* GaAl7N8 (space group Cm), interstitial Ru, an ordered alloy: HSE (remark: a lower state may be missing; this method missed its lab check on levels) 0–0 transition energy for hole capture starting from charge state +1 3.31 eV, lattice relaxation energy for hole capture by the +1 charge state 1.11 eV, average phonon energy ⟨ħω⟩ for hole trapping at a defect of charge +1 75 meV, Huang–Rhys factor (lower bound) for hole capture in the +1 charge state 14.8, crossing-point barrier for nonradiative multiphonon hole capture by the center in charge state +1 1.10 eV, PL peak position for radiative hole capture by the +1 charge state 2.20 eV
* HfO₄Zr (space group Cmmm), substitutional Ga impurity at the Hf site: r²SCAN with HSE06 band edges + a polaron self-interaction correction (remark: this method missed its lab check on levels) ZPL energy for electron capture by the 0 charge state 4.51 eV, reorganisation energy λ for electron capture by a centre of charge 0 1.34 eV, ⟨ħω⟩ (e⁻ capture, initial q = 0) 50 meV, lower-bound Huang-Rhys factor for capture of an electron by the defect with charge 0 27.0, classical barrier for nonradiative electron capture in the 0 charge state 1.88 eV, PL FWHM (300 K, electron capture, initial charge 0) 0.70 eV
* cubic O₃Y₂ (space group Ia3̄), Mg in an interstitial position: HSE (remark: a lower state may be missing; this method missed its lab check on levels) 0–0 transition energy for hole capture starting from charge state +1 4.75 eV, lattice relaxation energy for hole capture by the +1 charge state 1.25 eV, average phonon energy ⟨ħω⟩ for hole trapping at a defect of charge +1 50 meV, Huang–Rhys factor (lower bound) for hole capture in the +1 charge state 24.8, crossing-point barrier for nonradiative multiphonon hole capture by the center in charge state +1 2.45 eV, PL peak position for radiative hole capture by the +1 charge state 3.50 eV
* ZB InP, N in an interstitial position: DD-RSH-CAM (remark: a lower state may be missing; this method missed its lab check on levels) ZPL energy for electron capture by the +1 charge state 0.87 eV, reorganisation energy λ for electron capture by a centre of charge +1 0.85 eV, ⟨ħω⟩ (e⁻ capture, initial q = +1) 12 meV, lower-bound Huang-Rhys factor for capture of an electron by the defect with charge +1 68.4, classical barrier for nonradiative electron capture in the +1 charge state 0.00 eV
* rhombohedral InSe, Ru in an interstitial position: HSE (remark: a lower state may be missing; this method missed its lab check on levels) ZPL energy for electron capture by the +1 charge state 0.98 eV, reorganisation energy λ for electron capture by a centre of charge +1 0.25 eV, ⟨ħω⟩ (e⁻ capture, initial q = +1) 20 meV, lower-bound Huang-Rhys factor for capture of an electron by the defect with charge +1 12.2, classical barrier for nonradiative electron capture in the +1 charge state 0.54 eV, luminescence band maximum for radiative capture of an electron by the defect with charge +1 0.73 eV
* 2H-AlN, substitutional Ta impurity at the Al site: HSE 0–0 transition energy for hole capture starting from charge state +1 3.34 eV, lattice relaxation energy for hole capture by the +1 charge state 0.81 eV, average phonon energy ⟨ħω⟩ for hole trapping at a defect of charge +1 86 meV, Huang–Rhys factor (lower bound) for hole capture in the +1 charge state 9.5, crossing-point barrier for nonradiative multiphonon hole capture by the center in charge state +1 1.96 eV, PL peak position for radiative hole capture by the +1 charge state 2.52 eV
* ferroelectric LiNbO₃ (space group R3c), H in an interstitial position: HSE (remark: a lower state may be missing; not checked against measurements) 0–0 transition energy for hole capture starting from charge state 0 4.51 eV, lattice relaxation energy for hole capture by the 0 charge state 0.87 eV, average phonon energy ⟨ħω⟩ for hole trapping at a defect of charge 0 93 meV, Huang–Rhys factor (lower bound) for hole capture in the 0 charge state 9.3, crossing-point barrier for nonradiative multiphonon hole capture by the center in charge state 0 3.82 eV, PL peak position for radiative hole capture by the 0 charge state 3.64 eV
* ZB AsGa, Pt in an interstitial position: r²SCAN with HSE06 band edges (remark: a lower state may be missing) ZPL energy for electron capture by the +1 charge state 1.16 eV
* β-N₄Si₃ (space group P6₃/m), Mg in an interstitial position: DD-RSH-CAM (remark: a lower state may be missing; this method missed its lab check on levels) 0–0 transition energy for hole capture starting from charge state +1 4.86 eV, lattice relaxation energy for hole capture by the +1 charge state 0.84 eV, average phonon energy ⟨ħω⟩ for hole trapping at a defect of charge +1 76 meV, Huang–Rhys factor (lower bound) for hole capture in the +1 charge state 11.1, crossing-point barrier for nonradiative multiphonon hole capture by the center in charge state +1 4.79 eV, PL peak position for radiative hole capture by the +1 charge state 4.02 eV
* rutile MgF2 (space group P42/mnm), Cl on F's site: DD-RSH-CAM (remark: a charge may not be stable) ZPL energy for electron capture by the +1 charge state 9.63 eV, reorganisation energy λ for electron capture by a centre of charge +1 1.61 eV, ⟨ħω⟩ (e⁻ capture, initial q = +1) 59 meV, lower-bound Huang-Rhys factor for capture of an electron by the defect with charge +1 27.4, classical barrier for nonradiative electron capture in the +1 charge state 10.02 eV, luminescence band maximum for radiative capture of an electron by the defect with charge +1 8.02 eV
* wurtzite CdSe, substitutional Cu impurity at the Cd site: DD-RSH-CAM (remark: this method missed its lab check on levels) ZPL energy for electron capture by the 0 charge state 0.44 eV, reorganisation energy λ for electron capture by a centre of charge 0 0.22 eV, ⟨ħω⟩ (e⁻ capture, initial q = 0) 20 meV, lower-bound Huang-Rhys factor for capture of an electron by the defect with charge 0 11.3, classical barrier for nonradiative electron capture in the 0 charge state 0.05 eV
* sinoite (N₂OSi₂), Ta in an interstitial position: DD-RSH-CAM (remark: a lower state may be missing; this method missed its lab check on levels) 0–0 transition energy for hole capture starting from charge state +1 4.67 eV, lattice relaxation energy for hole capture by the +1 charge state 0.86 eV, average phonon energy ⟨ħω⟩ for hole trapping at a defect of charge +1 90 meV, Huang–Rhys factor (lower bound) for hole capture in the +1 charge state 9.5, crossing-point barrier for nonradiative multiphonon hole capture by the center in charge state +1 4.21 eV, PL peak position for radiative hole capture by the +1 charge state 3.81 eV
* wurtzite CdS (space group P63mc), W on Cd's site: DD-RSH-CAM 0–0 transition energy for hole capture starting from charge state +1 2.06 eV, lattice relaxation energy for hole capture by the +1 charge state 0.55 eV, average phonon energy ⟨ħω⟩ for hole trapping at a defect of charge +1 36 meV, Huang–Rhys factor (lower bound) for hole capture in the +1 charge state 15.1, crossing-point barrier for nonradiative multiphonon hole capture by the center in charge state +1 1.05 eV, PL peak position for radiative hole capture by the +1 charge state 1.51 eV
* 3C-CSi, Pd in an interstitial position: HSE (remark: a lower state may be missing; this method missed its lab check on levels) ZPL energy for electron capture by the +1 charge state 1.34 eV, reorganisation energy λ for electron capture by a centre of charge +1 0.60 eV, ⟨ħω⟩ (e⁻ capture, initial q = +1) 56 meV, classical barrier for nonradiative electron capture in the +1 charge state 0.23 eV, luminescence band maximum for radiative capture of an electron by the defect with charge +1 0.75 eV, PL FWHM (300 K, electron capture, initial charge +1) 0.48 eV
* zincblende BP (space group F4̄3m), substitutional Mg impurity at the B site: HSE (remark: not checked against measurements) ZPL energy for electron capture by the 0 charge state 1.39 eV, reorganisation energy λ for electron capture by a centre of charge 0 0.15 eV, ⟨ħω⟩ (e⁻ capture, initial q = 0) 78 meV, lower-bound Huang-Rhys factor for capture of an electron by the defect with charge 0 1.9, classical barrier for nonradiative electron capture in the 0 charge state 2.56 eV, luminescence band maximum for radiative capture of an electron by the defect with charge 0 1.24 eV
* cubic O₃Sc₂, substitutional La impurity at the Sc site, Wyckoff 8a site, 6-fold coordinated by O, mean neighbour distance 2.12 Å: DD-RSH-CAM ZPL energy for electron capture by the +1 charge state 5.87 eV, reorganisation energy λ for electron capture by a centre of charge +1 1.58 eV, ⟨ħω⟩ (e⁻ capture, initial q = +1) 58 meV, lower-bound Huang-Rhys factor for capture of an electron by the defect with charge +1 27.2, classical barrier for nonradiative electron capture in the +1 charge state 2.92 eV, luminescence band maximum for radiative capture of an electron by the defect with charge +1 4.29 eV
* tetragonal O₃PbTi, substitutional Hf impurity at the Pb site: DD-RSH-CAM 0–0 transition energy for hole capture starting from charge state +1 2.67 eV, lattice relaxation energy for hole capture by the +1 charge state 1.06 eV, average phonon energy ⟨ħω⟩ for hole trapping at a defect of charge +1 80 meV, Huang–Rhys factor (lower bound) for hole capture in the +1 charge state 13.3, crossing-point barrier for nonradiative multiphonon hole capture by the center in charge state +1 0.61 eV, PL peak position for radiative hole capture by the +1 charge state 1.61 eV
* rhombohedral BaO₃Ti, substitutional Ga impurity at the Ba site: r²SCAN with HSE06 band edges (remark: this method missed its lab check on levels) 0–0 transition energy for hole capture starting from charge state -1 2.70 eV, lattice relaxation energy for hole capture by the -1 charge state 1.74 eV, average phonon energy ⟨ħω⟩ for hole trapping at a defect of charge -1 26 meV, Huang–Rhys factor (lower bound) for hole capture in the -1 charge state 67.0, crossing-point barrier for nonradiative multiphonon hole capture by the center in charge state -1 0.13 eV, emission FWHM at 300 K for hole capture in charge state -1 0.73 eV
* 2H-WS2 (space group P63/mmc), interstitial Fe: r²SCAN+rVV10 with HSE06 band edges (remark: a lower state may be missing) 0–0 transition energy for hole capture starting from charge state 0 0.89 eV, lattice relaxation energy for hole capture by the 0 charge state 0.17 eV, average phonon energy ⟨ħω⟩ for hole trapping at a defect of charge 0 41 meV, Huang–Rhys factor (lower bound) for hole capture in the 0 charge state 4.3, crossing-point barrier for nonradiative multiphonon hole capture by the center in charge state 0 0.73 eV, emission FWHM at 300 K for hole capture in charge state 0 0.24 eV
* ScAl7N8 (space group Cm), Mo on Sc's site, an ordered alloy: r²SCAN with HSE06 band edges ZPL energy for electron capture by the +2 charge state 3.26 eV, reorganisation energy λ for electron capture by a centre of charge +2 0.69 eV, ⟨ħω⟩ (e⁻ capture, initial q = +2) 95 meV, lower-bound Huang-Rhys factor for capture of an electron by the defect with charge +2 7.3, classical barrier for nonradiative electron capture in the +2 charge state 2.41 eV, PL FWHM (300 K, electron capture, initial charge +2) 0.62 eV
* rutile O₂Ti (space group P4₂/mnm), substitutional Cl impurity at the O site: DD-RSH-CAM (remark: this method missed its lab check on levels) 0–0 transition energy for hole capture starting from charge state 0 3.40 eV, lattice relaxation energy for hole capture by the 0 charge state 1.05 eV, average phonon energy ⟨ħω⟩ for hole trapping at a defect of charge 0 80 meV, Huang–Rhys factor (lower bound) for hole capture in the 0 charge state 13.1, crossing-point barrier for nonradiative multiphonon hole capture by the center in charge state 0 1.32 eV, PL peak position for radiative hole capture by the 0 charge state 2.35 eV
* zinc-blende AlP (space group F-43m), interstitial Mo: r²SCAN with HSE06 band edges (remark: a lower state may be missing) 0–0 transition energy for hole capture starting from charge state 0 1.26 eV, lattice relaxation energy for hole capture by the 0 charge state 0.21 eV, average phonon energy ⟨ħω⟩ for hole trapping at a defect of charge 0 43 meV, Huang–Rhys factor (lower bound) for hole capture in the 0 charge state 5.0, crossing-point barrier for nonradiative multiphonon hole capture by the center in charge state 0 1.27 eV, emission FWHM at 300 K for hole capture in charge state 0 0.27 eV
* zincblende AlAs (space group F4̄3m), substitutional La impurity at the Al site: HSE ZPL energy for electron capture by the +1 charge state 1.70 eV, reorganisation energy λ for electron capture by a centre of charge +1 0.43 eV, ⟨ħω⟩ (e⁻ capture, initial q = +1) 24 meV, classical barrier for nonradiative electron capture in the +1 charge state 0.95 eV, luminescence band maximum for radiative capture of an electron by the defect with charge +1 1.27 eV, PL FWHM (300 K, electron capture, initial charge +1) 0.36 eV
* c-In₂O₃, Mo in an interstitial position: HSE (remark: a lower state may be missing; this method missed its lab check on levels) 0–0 transition energy for hole capture starting from charge state +3 1.45 eV, lattice relaxation energy for hole capture by the +3 charge state 1.23 eV, average phonon energy ⟨ħω⟩ for hole trapping at a defect of charge +3 59 meV, Huang–Rhys factor (lower bound) for hole capture in the +3 charge state 20.6, crossing-point barrier for nonradiative multiphonon hole capture by the center in charge state +3 0.01 eV